Calculated properties

Crystal, Space group, System, Functional, Remark, Result
"hydroxylated monoclinic HfO2(001), with 7.6 bridging OH per nm²", -, "C atom (bonded to H and 2 O) of intact adsorbed HCOOH, coverage 0.95 per nm²", PBEsol ΔSCF on r2SCAN+rVV10 geometries, "its lab check passed, but had no case like this; at best metastable, as a reacted form is lower; less sure, as electrons probably drifted into a level that the hole pulls down", "C 1s BE (vs. E_vac of the adsorbate-free surface, one-point calibration to experiment) 294.31 eV"
pristine rutile SnO2(110), -, "reaction Sn(OiPr)* + iPrOH(g) → Sn(OiPr)2* + H* (on O) at a top Sn atom (originally bonded to 5 O), 1.29 nm² cell", rev-vdW-DF2//r2SCAN+rVV10, not checked against measurements; a state may be metastable; sensitive to the slab's thickness, energy of reaction for ligand uptake -0.28 eV
N diffusion along the coincidence interface of Ru(0001) with O-terminated α-quartz SiO2(0001), -, "matched at 13:4 surface cells, rotated by 13.9°, SiO2 strained by -0.9% and -0.9%", RPBE, the same calculation in r2SCAN missed its lab check; an idealized interface, "relative energy of substitutional N, referenced to the most stable N state there 1.10 eV"
the aqueous cleavage of the Si-O bond of Si(OSi(OH)3)(OH)2-OSi(OH)3 (a cluster model of SiO2) by water (helped by H3PO4), -, "3 further explicit waters, etchant at 1 mol/L, associative path", ωB97M-V/C-PCM//B3LYP-D4, this method missed its lab check; the change with temperature is unreliable, lg(k/s⁻¹) per bond from Eyring theory at 80 °C and c(etchant) = 1 mol/L -0.9; lg(k/s⁻¹) per bond from Eyring theory at 160 °C and c(etchant) = 1 mol/L -0.8
a-GaZnO (Ga:Zn = 2:1), -, "O atom (neighbours Ga at 1.88 Å (which has 4 O), Ga at 1.91 Å (4 O), Ga at 1.91 Å (4 O); 2.65 Å from the defect) at interstitial H (charge -1; as H on metal; nearest metals Zn at 1.7 Å, Zn at 1.7 Å, Ga at 2.5 Å, Ga at 3.1 Å and Ga at 3.3 Å)", DFT-r2SCAN, "not checked against measurements; a learned potential made the glass; usually not the lowest form at this charge; includes a lasting rearrangement of the glass; without the cell's charged background, about 0.2 eV higher per unit of positive charge; with the core hole its sign may differ", "ΔEB(O 1s, initial state) with respect to the pristine-film O average 0.62 eV; change in the atom's initial-state O 1s binding energy on introducing the defect 0.57 eV"
inward diffusion of S at the Cu(100) surface, -, "1.7 S atoms/nm², from its most stable site on the surface to that 2.15 to 4.3 Å deep", BEEF-vdW + harmonic transition-state theory on rescaled rev-vdW-DF2 geometries and vibrations, not checked against measurements; the saddle leads to a state with a displaced host atom, log₁₀(k/s⁻¹) at 200 °C -29.2; log₁₀(k/s⁻¹) at 300 °C -21.9; log₁₀(k/s⁻¹) at 400 °C -16.8
a-InGaO (In:Ga = 1:1), -, "In atom (neighbours O at 2.07, 2.07, 2.13, 2.17 and 2.18 Å; nearest metal Ga at 3.14 Å; 2.66 Å from the defect) at interstitial H (charge +1; as a hydroxyl; nearest metals In at 2.7 Å, In at 2.7 Å, In at 2.8 Å, Ga at 3.0 Å and Ga at 3.4 Å)", LAK ΔSCF on r2SCAN geometries, "not checked against measurements; a learned potential made the glass; without the cell's charged background, about 0.2 eV higher per unit of positive charge", "EB(In 3d) − ⟨EB(In 3d, defect-free film)⟩ 0.37 eV"
an O vacancy with added F near the interface of amorphous Al2O3 on amorphous In3GaZn2O8, -, 6.7 Å into the amorphous In3GaZn2O8 from interface 2, DFT-HSE06, one site in one model; the defect moves or rebonds away from this site; a lower structure may be missing; includes a wider rearrangement of the stack; its depth differs with its charge; not checked against measurements, "fluorine binding energy (positive when bound, relative to the free atom) for EF at the top of the valence band of amorphous In3GaZn2O8 1.82 eV; energy required to remove the F atom to a free atom, with the Fermi level at midgap of amorphous In3GaZn2O8 2.95 eV; detachment energy of fluorine as a free atom when the Fermi level lies at the conduction band edge of amorphous In3GaZn2O8 4.08 eV"
"Zn2SnO4 (P4122) with Ce replacing 12.5% of the Zn atoms, i.e. 3.1×10²¹ Ce atoms per cm³", -, "periodic array of neutral dopants, site beside 4 O, at the undoped r2SCAN lattice, no spin-orbit coupling", TASK on r2SCAN geometries, not checked against measurements, cerium character of the conduction band edge 2.3 %; exchange splitting of the conduction band minimum (minority minus majority spin) 0.033 eV
"AlI adsorbed on the Al/Cu-terminated (001) surface of η2-CuAl, indexed with b < c < a", -, -, detailed balance with unit sticking on optB88-vdW//rev-vdW-DF2, the same calculation in rev-vdW-DF2 missed its lab check on binding energies, log10 k_des(200 °C) in s⁻¹ -5.7; log10 k_des(300 °C) in s⁻¹ -1.9; log10 k_des(400 °C) in s⁻¹ 0.7
Zr–O bond cleavage in ZrF3-OZr(OH)3 (a cluster model of ZrO2) by H2O2 in aqueous solution with the reagent's O–O bond left intact, -, "3 further explicit waters, etchant at 1 mol/L, an alternative to the lowest path found, a path on which the metal first binds the new group", ωB97M-V/C-PCM//B3LYP-D4, "this method missed its lab check; the metal has fewer neighbors than in many solids, so may react far more easily than its film; the metal may hold too few waters; ωB97M-V's barriers on metals are below measured ones; forms with a further bridge, which can be much lower, were left out", Gibbs energy of activation at 25 °C taken as the largest increase from the reactants or any preceding minimum 64.0 kJ mol⁻¹
the transition state for diffusion of C into the W(100) surface, -, "1.2 C atoms/nm², between its most stable site up to 2.15 Å deep and that 2.15 to 4.3 Å deep", rev-vdW-DF2, -, largest atomic displacement in the host lattice 0.36 Å; lattice distortion energy of the host 2.12 eV
h-BN, "P63/mmc, No. 194", "C–N defect pair (C_{B}–N_{B}), at the measured lattice, charge 0, spin 1/2, about C1 symmetry, nucleus: C with 3 N at 1.28 to 1.42 Å, part of the defect, 2.89 Å from the atom with the most spin", DD-PBE0 on HSE06 geometries, -, carbon-13 contact hyperfine coupling 4.44 MHz; ¹³C anisotropic hyperfine parameter b (A∥ = a + 2b) 3.57 MHz; atomic spin population (Voronoi partitioning) 0.032 electrons
C, "Fd-3m, No. 227", "substitutional Se atom (Se_{C}), charge +1, spin 1/2, about Cs symmetry, nucleus: C with 4 C at 1.54 to 1.57 Å, 2.95 Å from the atom with the most spin, mean of 2 alike", PBEsol on HSE06 geometries, -, carbon-13 contact hyperfine coupling 42.5 MHz; ¹³C anisotropic hyperfine parameter b (A∥ = a + 2b) 0.93 MHz; atomic spin population (Voronoi partitioning) 0.013 electrons
rutile (TiO2), -, "vanadium on the Ti site, charge -1, spin 1, about D2h symmetry, nucleus: Ti with 6 O at 1.92 to 2.02 Å, 3.54 Å from the atom with the most spin, mean of 4 alike", DFT-HSE06, hardly checked against measurements for such a metal, A_iso(⁴⁷Ti) -0.70 MHz; dipolar hyperfine constant T for ⁴⁷Ti (A∥ = a_iso + 2T) -0.19 MHz
SiO2/GaN(1-100) interface with a nearby nitrogen vacancy, -, "1.7 Å into the GaN from interface 1, at a site bonded to 4 Ga", DFT-r2SCAN, one site in one model; one charge is only metastable; the defect moves or rebonds away from this site; includes a wider rearrangement of the stack; the same calculation in HSE06 missed its lab check, "ε(+1/-1) − E_VBM, GaN 2.86 eV"
clean Si(111)-2×2 adatom surface, -, "reaction H2S(g) → SH* + H* (dissociative adsorption; SH goes to the Si adatom and H to the Si rest atom) at an adatom and the nearest rest atom (bare Si and bare Si), 1.54 nm² cell", transition-state theory on rev-vdW-DF2//r2SCAN+rVV10, r2SCAN+rVV10 missed its lab check on barriers, log10 of the gas-surface reaction rate in s⁻¹ per free site at a reactant gas pressure of 1 Torr and 400 °C 4.3; log10 of the gas-surface reaction rate in s⁻¹ per free site at a reactant gas pressure of 1 Torr and 600 °C 3.8; log10 of the gas-surface reaction rate in s⁻¹ per free site at a reactant gas pressure of 1 Torr and 800 °C 3.6; log10 of the gas-surface reaction rate in s⁻¹ per free site at a reactant gas pressure of 1 Torr and 1000 °C 3.4
bare RuO2(110), -, "ordered monolayer of the carboxylic acid C7H6O2 (R-COOH → RCOO* + H*, R = phenyl, H* on a surface anion), 5.1 molecules per nm², 2 per cell", BEEF-vdW on rev-vdW-DF2 geometries, not checked against measurements; r2SCAN+rVV10's magnetism here may be an artefact, work function of the bare surface 5.78 eV
excess oxygen atom in a-Ni55W45, -, "in one cell, at the most stable site, with nearby atoms W 2.02, W 2.07, W 2.09, W 2.12, W 2.20 Å away", DFT-r2SCAN, a learned potential made the glass, "lowest of the three local vibrational mode (LVM) frequencies of O in the frozen host 483 1/cm; frozen-host O vibrational frequency ν2 (second of three in ascending order) 498 1/cm; vibrational frequency ν_max of O (highest of 3 modes, fixed host) 536 1/cm"
3-atom Mn cluster on the Pt(111) surface, -, "lowest form found, unreacted with the surface", r2SCAN+rVV10, this method missed its lab check; the program warned about an electronic state, "energy released per atom when isolated adatoms aggregate into the cluster (positive if exothermic) -0.07 eV; binding energy of one atom to the rest of the adsorbed cluster, relative to an isolated adatom (positive if bound) -0.02 eV; Eb = (E_slab + n E_atom − E_cluster/slab)/n 4.21 eV"
vitreous HfSiO4, -, "reaction Hf-O + HBr → Hf-Br + H-O of one molecule with one Hf-O bond, at one 1.95 Å bond picked for a low product, with the attacked Hf bonded to 6 O, and the leaving O to 2 Hf at an angle of 107° to the bond", PBE0-D3(BJ) on r2SCAN+rVV10 geometries, the same calculation in r2SCAN+rVV10 missed its lab check on reaction energies; a learned potential made the glass; other bonds change too; the search is unsure in glasses with a metal; the molecule splits at another bond first; the attacked bond doesn't fully break, "reaction energy ΔE referenced to the isolated molecule and the bare glass, negative if favorable -1.45 eV"
wurtzite AlN, "P63mc, No. 186", "Zr–N defect pair (Zr_{Al}–N_{i}), charge 0, Cs symmetry, atom: the defect's N, with 1 N, 2 Al and 1 Zr as neighbours", DFT-r2SCAN, -, maximum eigenvalue of the atom's 3×3 on-site Hessian block (all other atoms frozen) 43.0 eV/Å²; self-force constant along the middle principal axis with the rest of the lattice frozen 16.0 eV/Å²; on-site force constant along the softest direction (all other atoms fixed) 14.2 eV/Å²
a single Pd adatom at an A step (with a square microfacet) of Co(0001), -, -, transition-state theory on r2SCAN+rVV10 with RPBE's prefactor, this method missed its lab check on barriers, rate constant k(25 °C) per path for descent of the step by hopping 8.2 s⁻¹; rate constant k(100 °C) per path for descent of the step by hopping 1600 s⁻¹; rate constant k(250 °C) per path for descent of the step by hopping 620000 s⁻¹; rate constant k(400 °C) per path for descent of the step by hopping 1.7e+07 s⁻¹
the gas-phase abstraction Mo((CH3)3CN)2(N(CH3)2)2 + CH3 → Mo((CH3)3CN)2(CH3NCH2)(N(CH3)2) + CH4, -, -, ωB97M-V//ωB97X-D3(BJ), this method missed its lab check on activation energies, 298 K activation enthalpy for the doublet channel measured from the separated-reactant asymptote 30.6 kJ mol⁻¹
"AlN:As (wurtzite, 2.08% of anion sites substituted)", -, "stress-free, Al48N47As cell, single domain", DFT-PBEsol, not checked against measurements, elastic stiffness constant C11 365 GPa; elastic stiffness constant C12 134 GPa; elastic stiffness constant C13 104 GPa; elastic stiffness constant C33 343 GPa; elastic stiffness constant C44 107 GPa
"Si0.5Ge0.5(100)-(2×1), with one Cl on each dimer atom", -, "etch step (*Si)GeCl3 → *SiCl + GeCl2(g) (GeCl2 leaving; once the site has reacted with 2 Cl2), at the Ge that starts bonded to Cl at 2.18, Cl at 2.18, Cl at 2.20, Cl at 2.77 and Si at 2.53 Å, whose 2.18 Å bond breaks, whose 2.53 Å bond breaks, 1.22 nm² cell", rev-vdW-DF2//r2SCAN+rVV10, r2SCAN+rVV10 missed its lab check on desorption; includes the strain of a crowded layer; may include the relief of strain in an etched pit; one random arrangement of the alloy; other bonds change too, ΔEr (final state: separated products) -0.66 eV; E_des of the gaseous product 0.14 eV
surface step CHC(CF3)O* + O* → CC(CF3)O* + OH* on the (100) face of iridium, -, -, harmonic transition-state theory on RPBE//rev-vdW-DF2, -, "log₁₀(k1/s⁻¹), forward step, per site with θ = 1 for each adsorbed reactant, T = 200 °C 5.9; log₁₀(k1/s⁻¹), forward step, per site with θ = 1 for each adsorbed reactant, T = 300 °C 7.1; log₁₀(k1/s⁻¹), forward step, per site with θ = 1 for each adsorbed reactant, T = 400 °C 8.0; log10 of the reverse rate constant in s⁻¹ at 300 °C, per site at unit coverages 7.5"
amorphous SiO2 with 4.1 OH per nm², -, "gain peak (mostly the O-H stretch of OH bonded to Hf) in the infrared difference spectrum (after less before, reacting groups only, field normal to the surface, 20 cm-1 line width) of the step O-H* + O-Hf(OH)3* → (O)2Hf(OH)2* + H2O (earlier: HfCl4 binds at O-H and loses Cl as HCl, then H2O replaces the grafted group's Cl with OH, releasing HCl (three times)), 1.5 nm² cell", r2SCAN+rVV10, "such values missed their lab check in r2SCAN+rVV10; one small patch, and a learned potential made the glass; the product may have lower forms", band position (harmonic approximation) 3918 1/cm
excess boron atom in a-Ta2N, -, "in one cell, at the highest saddle of the easiest endless path, with nearby atoms N 2.13, Ta 2.15, Ta 2.19, Ta 2.26, Ta 2.31, Ta 2.63 Å away, without zero-point energy", RPBE on rescaled r2SCAN geometries, "not checked against measurements; a site's energy may be too low, if the glass itself settled; a most stable site has a host atom moved to another place, and a lower one may have been missed; for H in metallic glasses such barriers are mostly above the measured ones; a learned potential made the glass", activation energy for diffusion Qd 3.59 eV
diffusion of the pair of substitutional W and a vacancy on Ni sites in bulk CsCl-type NiAl, -, -, DFT-PBEsol, not checked against measurements, activation barrier for migration 2.59 eV
corundum (Al2O3), -, "Ca–Ge defect pair (Ca_{Al}–Ge_{Al}), charge +2, spin 1, about C1 symmetry", DFT-HSE06, -, N↑ − N↓ summed over all Al atoms -0.03 electrons; N↑ − N↓ summed over all Ca atoms 0.03 electrons; N↑ − N↓ summed over all Ge atoms 0.00 electrons; N↑ − N↓ summed over all O atoms 2.00 electrons
amorphous In-Ga-Zn oxide (In:Ga:Zn = 1:2:1), -, "In atom (bonded to 5 O; 3.38 Å from the defect) at interstitial H (charge -1; as a hydroxyl; nearest metals Ga at 2.4 Å, Ga at 2.4 Å, In at 2.8 Å, Ga at 2.9 Å and Ga at 3.0 Å)", LAK on r2SCAN geometries, "such values missed their lab check, which had only other elements; a learned potential made the glass; it may ionize in a larger cell; metals trap two of the electrons, and in HSE06 such forms are almost never as stable as charge +1; includes a lasting rearrangement of the glass", ¹¹⁵In quadrupolar coupling constant C_Q -295 MHz